Simulation summary

PBEsol on HSE06 geometries gives an O vacancy (charge +1; spin moment 1 μB; 4.5 Å into the orthorhombic Hf0.5Zr0.5O2 from the interface; nearest its centre are Zr at 2.2 Å, Hf at 2.2 Å and Hf at 2.4 Å) in a stack of orthorhombic Hf0.5Zr0.5O2(100) on amorphous SiO2 (remark: atoms' shifts narrowly missed their lab check; one small model of the interface; the alloy is an ordered stand-in) a Zr 3d ΔBE due to the defect (initial state, single atom, r = 2.2 Å from the defect centre) of 0.06 eV, a Hf 4f ΔBE due to the defect (initial state, single atom, r = 2.2 Å from the defect centre) of 0.25 eV, a Hf 4f ΔBE due to the defect (initial state, single atom, r = 2.4 Å from the defect centre) of 0.04 eV, an O 1s ΔBE due to the defect (initial state, single atom, r = 2.4 Å from the defect centre) of 0.32 eV, a defect-induced O 1s core-level binding energy shift (initial-state approximation, mean of 4 atoms at 2.7 Å from the defect centre, lower-valued of 2 groups there) of 0.21 eV and a defect-induced O 1s core-level binding energy shift (initial-state approximation, single atom at 2.7 Å from the defect centre, higher-valued of 2 groups there) of 0.28 eV.
PBEsol on HSE06 geometries gives interstitial H (charge -1; 4.7 Å into the amorphous Hf0.5Zr0.5O2 from the SiO2/Hf0.5Zr0.5O2 interface nearest the channel's lower face; nearest its centre are H at 0.0 Å, Zr at 2.0 Å and Zr at 2.1 Å) in a stack of Hf0.5Zr0.5O2/SiO2 bilayer on (001) silicon (remark: atoms' shifts narrowly missed their lab check; one small model of the interface) a Zr 3d ΔBE due to the defect (initial state, single atom, r = 2.0 Å from the defect centre) of -0.23 eV, a Zr 3d ΔBE due to the defect (initial state, single atom, r = 2.1 Å from the defect centre) of -0.20 eV, an O 1s ΔBE due to the defect (initial state, single atom, r = 2.2 Å from the defect centre) of -0.37 eV, a Hf 4f ΔBE due to the defect (initial state, single atom, r = 2.4 Å from the defect centre) of -0.03 eV, a defect-induced O 1s BE shift without final-state effects (one atom 2.4 Å from the defect center, 3rd highest signed value of the 3 site types there) of -0.46 eV and a defect-induced initial-state O 1s binding-energy shift for one atom 2.4 Å from the defect center (2nd highest value among 3 site types at that distance) of -0.18 eV.